DFT results

We ran ωB97X-D3(BJ) on the transition state of the gas-phase protolysis MoO2(acac)2 + CH3OH → MoO2(CH3O)(acac) + Hacac (singlet path; Hacac: acetylacetone (enol), acac: acetylacetonate) and found that its r(H–O) for the bond being formed is 1.22 Å and its Mayer bond order of the forming H-O bond is 0.52.
When the transition state for the gas-phase addition reaction WO2Cl2 + HCOOH → WO(HCOO)(OH)Cl2 (singlet path, step 2 of 2) is calculated with ωB97X-D3(BJ), the H-O internuclear distance for the bond broken in going from reactants to products is 1.86 Å, the Mayer bond order of the reaction's scissile H–O bond is 0.07, the distance between the W and O atoms that become bonded in the reaction is 2.00 Å, the W-O Mayer bond order (bond formed by the reaction) is 0.80, the distance between the H and O atoms that become bonded in the reaction is 0.98 Å and the H-O Mayer bond order (bond formed by the reaction) is 0.88.